Calculations on orthorhombic Ac1 Ni1 Zn2 [Pnma] with r2SCAN yield a width of the hyperbolic range of photon energy of 0.00 eV, a chroma C* of 1, a lightness L* of 82, a redness a* of -1, a yellowness b* of 1 and a least plasma energy over polarisations of 2.24 eV.

Calculations on monoclinic Bi8 Pt3 Rh1 [P2/m] with PBEsol yield a resistivity at 300 K of 19.6 μΩ cm.

Calculations on BaCaV2O7 [Pnma] with Boltzmann equation in r2SCAN+U yield a share of the lattice thermal conductivity that is tunnelling between modes at 300 K by the Boltzmann equation in r2SCAN+U of 50.19 %, a ratio of the lattice thermal conductivity in r2SCAN+U at 300 K in the best direction to that in the worst of 1.47, a lattice thermal conductivity in r2SCAN+U at 300 K in the worst direction of 0.71 W/(m K), a mean width of the phonons, as a share of their frequency, in r2SCAN+U at 300 K of 6.7 % and a mean lattice thermal conductivity at 300 K by the Boltzmann equation in r2SCAN+U of 0.86 W/(m K).

With r2SCAN+U, we obtain for rhombohedral Cr2 O11 Sb2 [R-3m] a density of 3.99 g/cm³ and an energy above competing phases of 112 meV/atom.

Calculations on orthorhombic Ga2 La1 Mg5 [Immm] with Meep, on r2SCAN yield a wire-grid extinction ratio at 365 nm of 25.9 dB and a wire-grid transmittance at 365 nm of 69 %.

Calculations on rhombohedral Hg1 Mg4 S5 [R3m] with r2SCAN+rVV10 yield a formation energy of -1.35 eV/atom.

Calculations on the (010) surface of orthorhombic As3 Ga5 Se3 [Pmm2] with r2SCAN+rVV10 yield a surface energy of 0.76 J/m2.

With r2SCAN+rVV10, we obtain for monoclinic Co3 Si2 Zr1 [C2/m] a width of the hyperbolic range of photon energy of 0.00 eV, a chroma C* of 5, a lightness L* of 78, a redness a* of 0.00, a yellowness b* of 5 and a least plasma energy over polarisations of 1.07 eV.

Calculations on rhombohedral Al3 Ti1 Y2 [R-3m] with PBEsol yield a magnetic moment of 0.00 μB/atom.

Calculations on orthorhombic Cr1 O1 S2 Sc1 [Pnma] with r2SCAN yield a density of 3.79 g/cm³, an energy above competing phases of 124 meV/atom and a cohesive energy of 5.32 eV/atom.

Calculations on monoclinic O5 Sb2 Si1 [C2/c] (bands: hse06, direction: fastest, kelvin: 600, field: 100, length: 50, height: 0.7) with ensemble Monte Carlo (on r2SCAN's valleys corrected by HSE06, with an input set by hand) (remark: with an input chosen by hand) yield a maximum drift velocity of electrons at 600 K of 1.107 10⁷ cm/s, a field at which electrons reach 90% of their maximum velocity at 600 K of 780 kV/cm, a field at the electrons' peak velocity at 600 K of 1100 kV/cm, a fall of the electrons' velocity between the field of its maximum and twice that field at 600 K of 23 %, a drift velocity of electrons at 100 kV/cm and 600 K of 0.17 10⁷ cm/s and a mean energy of electrons at 100 kV/cm and 600 K of 0.087 eV.

With r2SCAN, we obtain for monoclinic Na1 Nb1 O8 P2 [P2_1/c] a magnetic moment of 0.00 μB/atom.

Calculations on SrAu2GeS4 [I222] with r2SCAN+rVV10 yield a shear modulus of 11 GPa and a Young's modulus of 29 GPa.

With PBEsol, we obtain for Cu2ZrIn [Fm-3m] a density of 8.67 g/cm³, an energy above competing phases of -27 meV/atom and a states at Fermi level of 0.33 per eV per atom.

With r2SCAN+rVV10, we obtain for KHoO2 [R-3m] (remark: 4f moments left out) a magnetic moment of 0.00 μB/atom.

Calculations on orthorhombic Al3 Y2 [Fdd2] with r2SCAN yield a volume of 22.6 Å³/atom.

With r2SCAN, we obtain for the (100) surface of monoclinic O3 Pd1 Sr2 [C2/c] an ionization potential of 2.92 eV.

With r2SCAN, we obtain for triclinic Bi1 O4 Zr1 [P-1] an electronic permittivity by r2SCAN of 5.70.

With r2SCAN, we obtain for the (40-3) surface of monoclinic O13 Ti10 [C2/m] a surface energy of 1.21 J/m2.

Calculations on Cu3In [P63/mmc] with G₀W₀@r2SCAN yield a lifetime of electrons at 2 eV by G0W0 of 13.8 fs, an inelastic mean free path of electrons at 2 eV by G0W0 of 15.1 nm, an inelastic mean free path of electrons at 5 eV by G0W0 of 4.2 nm, a lifetime of holes at 2 eV by G0W0 of 19.2 fs and an inelastic mean free path of holes at 2 eV by G0W0 of 3.1 nm.

With PBEsol, we obtain for monoclinic Ge5 Rh3 Sc2 [C2/c] a formation energy of -0.71 eV/atom.

Calculations on monoclinic Ba4 N4 U1 [C2] with Meep, on r2SCAN with the gap of HSE06 yield a wire-grid extinction ratio at 193 nm of 23.4 dB and a wire-grid transmittance at 193 nm of 28 %.

With r2SCAN+U, we obtain for rhombohedral Ba1 Mn2 O8 P2 [R-3] a volume of 12.7 Å³/atom.

With r2SCAN+rVV10, we obtain for triclinic Co3 Cr4 O24 P6 [P-1] a magnetic moment of 0.00 μB/atom.